Calculated properties

| Compound | Space group | Case | Method | Remark | Result |
|---|---|---|---|---|---|
| NbSi₆Ta₂ | C222, no. 21 | (0 0 1) surface plane, 6.6 Å slab | RPBE | doubtful: it includes the strain energy of another functional's geometry | surface energy γ 2.27 J/m2 |
| ordered W₀.₅Mo₀.₅Se₂ | C2/m, no. 12 | sheet, 2-layer | rev-vdW-DF2 | - | IP 5.20 eV |
| GeN₄Si₂ | R3m, no. 160 | Sb_Ge center (4-fold site), 1 out of 4 | LDA | - | ΔE_sub 3.98 eV |
| CGeSi₁₀ | Cm, no. 8 | - | MACE-MPA-0 (machine-learned potential) | - | bulk modulus B 73 GPa |